DFT results

[GGA-PBEsol] o-MAX AlMo2TiC2, Pb substitutional on Mo, sublattice concentration 1/16: near-Fermi-level density of states (DOS, window half-width ≈ 0.4 eV) = 0.462 states/eV per atom
[r²SCAN] Fe8RuMo3 (P3m1, #156), neutral Fe vacancy (site 2 of 4), 36 atoms per supercell (remark: doubtful): near-Fermi-level density of states (DOS, window half-width ≈ 0.4 eV) = 0.845 states/eV per atom, electron spin polarization in an energy window around EF = -16.61 %, net spin magnetisation per cell = 62.43 μB, maximum local spin moment = 2.925 μB
[r2SCAN+rVV10] AlCoMnTa (F-43m, #216): calculated electronic band gap = 0.46 eV
[rev-vdW-DF2] ordered Hf0.25Zr0.75Se2 (R-3m, #166) (remark: doubtful: the gap is so narrow that the bands may be crossed or inverted): calculated electronic band gap = 0.12 eV
[HSE06] Co4BC (Fdd2) (remark: doubtful: the cell and its end members may not have kept one structure): ΔH_mix relative to Co2C (Pnnm) and Co2B (Pnnm) = 174.1 meV atom⁻¹
[r2SCAN+rVV10] Sr4SnO6 (R-3c), Sb substituting for Sn, 1 in 4: net spin magnetisation per cell = 0.993 μB, maximum local spin moment = 0.184 μB
[r²SCAN] Mg2GeO4 (R-3, #148) (remark: doubtful): reciprocal of the direction-averaged inverse hole effective mass = 4.025 m0
[PBEsol+DMFT] (010)-oriented AlCu3Ti2 surface (Cmmm, #65), t_film = 19.0 Å: largest paramagnetic-state d-shell local moment at long times = 0.484 μB, largest instantaneous d-shell magnetic moment = 1.763 μB, mass enhancement m*/m = 1.379
[SOGGA] Sn4Au2Sr3 (C2/m, #12): ΔHf = -0.67 eV/atom
[r²SCAN] In4Sc4Y5 (P-1, #2), Zr substitutional on Sc, sublattice concentration 1/8: a = 4.762 Å, b lattice parameter = 8.847 Å, cell length c = 9.084 Å, avg. dopant–NN distance (12 neighbors) = 3.290 Å, per-atom volume change ΔV/V0 = -0.599 %
[GGA-PBEsol] (100)-oriented ordered Ba0.5Sr0.5Au2 surface (Immm, #71), t_film = 7.1 Å: surface formation energy = 0.80 J/m^2
[rev-vdW-DF2] L12 Pt3Fe, Sc substitutional on Pt, dopant: Sc, 16.7% (remark: not the ground state): near-Fermi-level density of states (DOS, window half-width ≈ 0.4 eV) = 0.940 states/eV per atom, electron spin polarization in an energy window around EF = -49.43 %, net spin magnetisation per cell = 6.647 μB, maximum local spin moment = 2.845 μB
[BLYP] Ag2Co3 (P3m1, #156): near-Fermi-level density of states (DOS, window half-width ≈ 0.4 eV) = 0.925 states/eV per atom, electron spin polarization in an energy window around EF = -62.30 %, maximum local spin moment = 1.739 μB
[GGA-PBEsol] hexagonal VCsCl3 (remark: not the ground state): ΔHf = -1.60 eV/atom
[HSE06] (100)-oriented PdRb2H4 surface (I4/mmm, #139), t_film = 15.0 Å: conduction band minimum below the vacuum level = 1.77 eV
[r2SCAN+D3(BJ)] (001)-oriented Bi4Hf5 surface (I4/m, #87), t_film = 3.8 Å: surface formation energy = 1.34 J/m^2
[GGA-PBEsol] Zn2IrMg2 (C2/c, #15): atomic volume = 15.4 Å³/atom
[r²SCAN] ScLiK2Cl6 (I4/m, #87), Ba substitutional on K, sublattice concentration 1/10: a = 6.958 Å, cell length c = 10.27 Å, avg. dopant–NN distance (8 neighbors) = 3.262 Å, per-atom volume change ΔV/V0 = 0.376 %
[LDA] GaCo7 (Fm-3m, #225): near-Fermi-level density of states (DOS, window half-width ≈ 0.4 eV) = 1.555 states/eV per atom, electron spin polarization in an energy window around EF = -49.69 %, maximum local spin moment = 1.433 μB
[r²SCAN] ZnIrLa (Pnma, #62): ΔHf = -0.67 eV/atom
[r²SCAN] FeMnLaSi2 (I-4m2, #119) (remark: doubtful: the cell may not be fully relaxed): a = 4.149 Å, cell length c = 10.17 Å
[r²SCAN] (100)-oriented ZnSrOTe surface (Cmc21, #36), t_film = 6.4 Å: ionization energy = 5.01 eV
[r2SCAN+SOC] HfPtAl (P-62m), (10-10) surface, 6.1 Å film: electron work function = 4.00 eV
[GGA-PBEsol] CdHg3Ge2Te8 (C2): atomic volume = 33.6 Å³/atom